compound, symmetry, system, method, average DOS within approximately ±0.2 eV of the Fermi level [states/eV per atom]
(110)-oriented TaRu2Al surface, P4/mmm, 8.7 Å thick film, PBE, 0.577